First-principles data

Within r2SCAN, B3 O12 Pa1 Ta2 [C2/c] is found to have a ΔHf of -2.87 eV per atom.

Within TASK, Ca2 Hf1 N4 Sn1 [R-3m] is found to have a calculated bandgap energy of 2.17 eV.